formula  space group  case  method  remark  result
α-quartz SiO₂  -  nearest-neighbor B(Si)–N(O) pair, charge -1, spin 1/2, about C1 symmetry, nucleus: N with 1 B at 1.53 Å and 1 Si at 1.69 Å, part of the defect and with the most spin  HSE06  -  ¹⁴N isotropic hyperfine coupling constant 25.7 MHz; ¹⁴N dipolar HFCC A_dip (A∥ = A_iso + 2A_dip) 40.0 MHz; ¹⁴N quadrupole coupling constant e²qQ/h 5.74 MHz; η_Q 0.68; spin density integrated over the atom's Voronoi cell 0.874 electrons; spin-up minus spin-down s occupation in the atom's PAW sphere 0.020 electrons
a-InGaZnO₄ at a low density of 5.24 g/cm³  -  O atom (bonded to 2 In and 2 Zn at 2.09 to 2.28 Å), quenched, defect-free, sample ID 7  LAK on r2SCAN geometries  such values missed their lab check; a learned potential made the glass  oxygen-17 quadrupolar coupling C_Q -2.14 MHz
amorphous HfO₂ with a surface OH density of 6.7 nm⁻²  -  N atom (bonded to 2 C and Zr, and to Hf of the surface) of intact adsorbed ZrCp(NMe2)3, coverage = 0.84/nm2  r2SCAN ΔSCF on r2SCAN+rVV10 geometries  its lab check passed, but had no case like this; one small patch, and a learned potential made the glass; a bond of the surface opens  BE(N 1s) relative to E_vac of the surface prior to adsorption (single-line experimental calibration) 402.56 eV
amorphous 2:1:1 indium-gallium-zinc oxide  -  O atom (bonded to 1 In, 1 Ga and 1 Zn at 1.78 to 2.13 Å), quenched, defect-free, sample ID 7  r2SCAN with semicore states  such values missed their lab check; a learned potential made the glass  oxygen-17 quadrupolar coupling C_Q 3.71 MHz
adsorbate-free Mo(110)  -  O atom (bonded to C; one of 3 alike) of intact adsorbed W(CO)6, coverage = 0.89/nm2  PBEsol ΔSCF on r2SCAN+rVV10 geometries  its lab check passed, but had no case like this; partly dissociated, with a bond stretched by over 18%; a charge-transfer final state, so the main line may lie higher  Fermi-referenced O 1s XPS binding energy calibrated to a single measured peak 532.62 eV
N₂(ads) on CoSi₂(110) with Co/Si termination  -  -  optB88-vdW//rev-vdW-DF2  the same calculation in rev-vdW-DF2 missed its lab check  surface binding energy of the adsorbate, E_b (negative if bound) -0.68 eV; formation energy w.r.t. NH₃(g) + H₂(g) 0.86 eV
clean Si(001)-(2×1) surface  -  band of the umbrella of SiH3 bonded to Si (mixed with the wag of SiH2 bonded to C and Si; one mode per cell) at the reacting site after the step Si2H6(g) → Si2H5* + H* (at the two atoms of one dimer (bare Si and bare C)), computational cell 2.4 nm² in area  r2SCAN+rVV10  the product may have lower forms  band composition (share of the assigned motion) 57 %
CH3CH2CH2 adsorbed on Ru(10-11)  -  -  optB88-vdW//rev-vdW-DF2  the same calculation in rev-vdW-DF2 missed its lab check  formation energy w.r.t. CH₄(g) + H₂(g) 1.14 eV
surface decomposition of Al(CH₃)₃Cl* to Al(CH₃)₃* + Cl* on the Al termination of Al₃Ti(110)  -  -  harmonic transition-state theory on RPBE//rev-vdW-DF2  only an estimate, as no saddle converged  log₁₀ of the forward rate constant k_f (s⁻¹) at 200 °C 12.3; log₁₀ of the forward rate constant k_f (s⁻¹) at 300 °C 12.6; log₁₀ of the forward rate constant k_f (s⁻¹) at 400 °C 12.8; log10 of the reverse rate constant in s⁻¹ at 300 °C, per site at unit coverages 12.9
wurtzite AlN  P63mc  Sn on Al's site, net spin 1 μB at charge 0 and 0 μB at charge -1  HISS  one charge is never the lowest (negative U); this method missed its lab check  (0/-) level relative to the valence band maximum 4.89 eV; (0/-) level's depth below the conduction band minimum 1.73 eV
the gas-phase dissociative ionization e⁻ + V(OMe)2 → V(OMe) + OCH3⁺ (rearranged) + 2 e⁻  -  -  CCSD(T)//ωB97X-D3(BJ)  not checked against measurements  thermodynamic threshold energy at 0 K 12.24 eV
SiGe (space group F-43m) doped with 8.7×10²⁰ cm⁻³ Ga occupying 3.7% of the Si sublattice  -  ordered alloy, periodically repeated neutral dopants, lattice constants fixed at the undoped r2SCAN values, no SOC  HSE06 on r2SCAN geometries  not checked against measurements  number of mobile holes per impurity atom 1; calculated band gap of the pristine host 1.100 eV
LaF₃(0001) slab  -  reaction La(Me2amd)3* → La vacancy + La(Me2amd)3(g) (Me2amd = N,N'-dimethylacetamidinate) at a top La atom (originally bonded to 9 F), periodic surface cell, 1.33 nm² in area  rev-vdW-DF2//r2SCAN+rVV10  not checked against measurements; a state may be metastable; crowded by its periodic images  desorption energy of the etching product 3.32 eV
aqueous-phase ligand exchange between [MoO₂(OH)₂(H₂O)] and C₂H₆O₂ yielding [MoO₂(C₂H₅O₂)(OH)(H₂O)] + H₂O  -  ligand, in any protonation state: ethylene glycol  r2SCAN-D4/SMD//B3LYP-D4 with 12 explicit outer waters  not checked against measurements, and ωB97M-V/SMD's mean absolute error on binding constants is 1.8 log units  log K at 25 °C 6.1
gas-phase negative ion formation via e⁻ + GaF₂I → GaF₂⁻ + I  -  -  CCSD(T)//ωB97X-D3(BJ)  not checked against measurements  thermodynamic threshold energy at 0 K 0.05 eV
aqueous conversion of [TeO2(OH)]⁻ (trigonal pyramidal, singlet) to [Te(OH)5]⁻ (square pyramidal, singlet)  -  stoichiometry completed with H₂O(l)  LC-ωPBE-D3(BJ)/SMD//B3LYP-D4 with no outer waters  not checked against measurements  ΔG°(25 °C) 47.1 kJ/mol
gaseous B2Br4  -  name: diboron tetrabromide  ωB97M-V//ωB97X-D3(BJ)  -  positive-ion energy change on relaxing from the neutral's geometry -0.54 eV; negative-ion energy change on relaxing from the neutral's geometry -1.41 eV
α-Al₂O₃  -  nearest-neighbor Si(Al)–V(Al) pair, charge 0, spin 1, about C1 symmetry, nucleus: O with 3 Al at 1.87 to 1.94 Å, with the most spin, mean of 2 alike  HSE06  -  ¹⁷O principal hyperfine coupling constant (smallest in magnitude) 35.4 MHz; ¹⁷O HFC principal value A_ii (second largest in magnitude) 35.6 MHz; largest-magnitude principal value of the ¹⁷O hyperfine tensor -148 MHz; A_iso^core(¹⁷O) 51.3 MHz
gas-phase EI fragmentation SnCl(NH₂) + e⁻ → [Sn(NH₂)]⁺ + Cl + 2e⁻  -  -  r2SCAN-D4//ωB97X-D3(BJ)  not checked against measurements  thermodynamic threshold energy at 0 K 10.84 eV
Ca₂Zn₃Sn₆  Cmcm, #63  r2SCAN-relaxed structure, c < a < b  LAK  -  average Fermi velocity 7.05 ×10⁵ m/s
Ni_2 cluster adsorbed on Cu(100)  -  lowest-energy geometry found, no chemical reaction with the support  RPBE  the same calculation in r2SCAN+rVV10 missed its lab check  energy per atom to break the cluster up completely into isolated adatoms on the surface 0.22 eV; binding energy of one atom to the rest of the adsorbed cluster, relative to an isolated adatom (positive if bound) 0.45 eV; formation energy per atom with respect to bulk metal 0.95 eV; E_b = (E_slab + n E_atom − E_cluster/slab)/n 3.18 eV
diamond-cubic Ge  Fd-3m  As on Ge's site next to interstitial H, in its lowest form at each charge  r2SCAN  -  relaxation volume ΔV_rel of the 0 charge state 6.8 Å³; biaxial strain coefficient of the formation energy, (001) plane, tensile strain positive, charge state q = 0 -40 meV/%; rate of change of the formation energy with uniaxial-stress tensile strain along [110], q = 0, lowest value over orientations -33 meV/%; maximum ∂E_form/∂ε over orientations, uniaxial tension along [110] with lateral relaxation, charge state 0 -6 meV/%
gas-phase reaction CoCp2 + Si(NH2)4 → Co(NHSi(NH2)3)Cp + CpH  -  second reactant: a molecular model of an amino group; surface modeled: silicon nitride  transition-state theory with Eckart tunneling on PW6B95-D3(BJ)//ωB97X-D3(BJ)  not checked against measurements; another of the model's groups binds in the highest saddle, which may lie too low; needs a change of spin, so may be far slower  log₁₀(k_∞/cm³ molecule⁻¹ s⁻¹) at 100 °C for the quartet pathway -27.5; log₁₀(k_∞/cm³ molecule⁻¹ s⁻¹) at 200 °C for the quartet pathway -24.8; log₁₀(k_∞/cm³ molecule⁻¹ s⁻¹) at 300 °C for the quartet pathway -22.9; log₁₀(k_∞/cm³ molecule⁻¹ s⁻¹) at 400 °C for the quartet pathway -21.6
NbP  I4₁md, #109  -  PBEsol on rescaled r2SCAN geometries  not checked against measurements  area-normalised bulk conductance in the ballistic limit ([001] direction, 300 K) 0.0268 ×10¹⁵ S/m²